Within r²SCAN, the (111) surface of distrontium cerate [Pbam, no. 55] is found to have a valence band maximum below the vacuum level of 4.25 eV.

The (101) surface of Al2TeO6 [P42/mnm] was studied in r²SCAN, where its valence band maximum below the vacuum level equals 7.43 eV.

The (001) surface of Ba5Ru2O11 [C2/c, no. 15] was studied in r²SCAN, where its valence band maximum below the vacuum level equals 2.86 eV.

Within r²SCAN, the (010) surface of ZnDyCsO3 [Cmcm, no. 63] (remark: 4f levels left out) is found to have a valence band maximum below the vacuum level of 3.50 eV.

The (10-11) surface of black dioptase (copper metasilicate) was studied in r2SCAN+U+rVV10, where its valence band maximum below the vacuum level equals 6.97 eV.

Within r2SCAN+U, the (10-14) surface of rhodochrosite (manganese carbonate) [R-3c, no. 167] is found to have a valence band maximum below the vacuum level of 6.15 eV.

Within r²SCAN, the (10-1) surface of Mg2Si5N8 [P21, no. 4] is found to have a valence band maximum below the vacuum level of 5.13 eV.

Within r²SCAN, the (100) surface of In7YSi8O28 [C2, no. 5] is found to have a valence band maximum below the vacuum level of 7.95 eV.

Within r²SCAN, the (2-10) surface of MoHf5Sr24O36 [P-3, no. 147] is found to have a valence band maximum below the vacuum level of 1.72 eV.

Within r2SCAN+rVV10, the (10-12) surface of Sc2YN3 [P-3m1, no. 164] is found to have a valence band maximum below the vacuum level of 3.51 eV.

The (001) surface of ScCuSe2 [C2/m, no. 12] was studied in r2SCAN+rVV10, where its valence band maximum below the vacuum level equals 4.85 eV.

Within r²SCAN, the (0001) surface of In3GeO6 [R-3] is found to have a valence band maximum below the vacuum level of 4.69 eV.

The (001) surface of GdIBr2 [C2/m, no. 12] was studied in r2SCAN+rVV10, where its valence band maximum below the vacuum level equals 7.31 eV.

Within r²SCAN, the (100) surface of LiTmMo2O8 [P2/c] (remark: 4f levels left out) is found to have a valence band maximum below the vacuum level of 7.53 eV.

The (100) surface of HgCu2GeTe2S2 [C2, no. 5] was studied in r2SCAN+rVV10, where its valence band maximum below the vacuum level equals 4.86 eV.

Within r²SCAN, the (010) surface of CdAg2SiS4 [Pc, no. 7] is found to have a valence band maximum below the vacuum level of 5.95 eV.